Calculated properties

Q: What does PBEsol give for the (001) surface of NiNbSi (space group #62) (14.0 Å film)?
A: The surface formation energy is 3.02 J/m².

Task: estimate the SevenNet-0 (machine-learned potential) result for the (110) surface of AlCu3Co (space group #107) (5.6 Å film).
Answer: surface formation energy 1.46 J/m²

Task: estimate the r2SCAN result for the (010) surface of InCuMgTe3 (space group #8) (8.9 Å film).
Answer: surface formation energy 0.34 J/m²

Q: What does PET-OMAD-S (machine-learned potential) give for the (100) surface of InRh3 (space group #59) (6.8 Å film)?
A: The surface formation energy is 1.57 J/m².

Q: What does r²SCAN+SOC give for the (100) surface of V8Mo (space group I4/mmm) (17.9 Å film) (remark: doubtful: it includes the strain energy of another functional's geometry)?
A: The surface formation energy is 2.71 J/m².

Task: estimate the PET-OMat-S (machine-learned potential) result for the (0001) surface of Co3Ta (space group #194) (8.2 Å film).
Answer: surface formation energy 2.36 J/m²

Task: estimate the HSEsol result for the (100) surface of Ag2TeI4 (space group #87) (12.0 Å film) (remark: doubtful: it includes the strain energy of another functional's geometry).
Answer: surface formation energy 0.20 J/m²

Task: estimate the PET-OMat-S (machine-learned potential) result for the (100) surface of LaRh2B2N (space group I4/mmm) (5.8 Å film).
Answer: surface formation energy 1.65 J/m²

Q: What does HSE06 give for the (110) surface of CrTi2Zr2N5 (space group #139) (6.6 Å film) (remark: doubtful: it includes the strain energy of another functional's geometry)?
A: The surface formation energy is 1.15 J/m².

Task: estimate the optB88-vdW result for the (11-20) surface of Au2NiSb6 (space group #162) (13.6 Å film) (remark: doubtful: it includes the strain energy of another functional's geometry).
Answer: surface formation energy 0.67 J/m²

Q: What does PET-OMat-S (machine-learned potential) give for the (010) surface of Ba2CN2Br2 (space group #12) (11.5 Å film)?
A: The surface formation energy is 0.29 J/m².

Q: What does HSE06 give for the (11-20) surface of TiMo3Ga2C2 (space group P3m1) (7.6 Å film) (remark: doubtful: it includes the strain energy of another functional's geometry)?
A: The surface formation energy is 2.53 J/m².

Q: What does MEAM (force field) give for the (001) surface of NiPd (space group #12) (4.3 Å film)?
A: The surface formation energy is 1.77 J/m².

Q: What does PBEsol give for the (100) surface of OsK2CsO4 (space group #119) (9.6 Å film)?
A: The surface formation energy is 0.40 J/m².

Task: estimate the rev-vdW-DF2 result for the (100) surface of Cs2TcBr4I2 (space group I4/mmm) (3.9 Å film) (remark: doubtful: it includes the strain energy of another functional's geometry).
Answer: surface formation energy 0.21 J/m²

Q: What does PBEsol give for the (101) surface of Fe4NbHf5 (space group #123) (6.1 Å film)?
A: The surface formation energy is 2.73 J/m².

Task: estimate the SevenNet-l3i5 (machine-learned potential) result for the (11-20) surface of SnV2O6 (space group #162) (9.7 Å film).
Answer: surface formation energy 0.97 J/m²

Task: estimate the r2SCAN result for the (110) surface of Pt2Pd (space group I4/mmm) (9.8 Å film).
Answer: surface formation energy 1.95 J/m²

Q: What does r2SCAN give for the (100) surface of RuB (space group Immm) (5.8 Å film)?
A: The surface formation energy is 2.73 J/m².

Task: estimate the HSE06 result for the (101) surface of NiAuSn4 (space group P4/mmm) (7.4 Å film) (remark: doubtful: it includes the strain energy of another functional's geometry).
Answer: surface formation energy 0.43 J/m²

Q: What does HSE06 give for the (0001) surface of Mo2Ti (space group #164) (8.3 Å film) (remark: doubtful: it includes the strain energy of another functional's geometry)?
A: The surface formation energy is 3.64 J/m².

Task: estimate the PBEsol result for the (11-20) surface of PdTe (space group #160) (16.6 Å film).
Answer: surface formation energy 0.56 J/m²

Task: estimate the r2SCAN result for the (10-11) surface of Pd4Mo (space group #166) (4.7 Å film).
Answer: surface formation energy 1.85 J/m²

Task: estimate the HSE06 result for the (100) surface of ZnNiPtTi (space group #119) (7.6 Å film) (remark: doubtful: it includes the strain energy of another functional's geometry).
Answer: surface formation energy 2.16 J/m²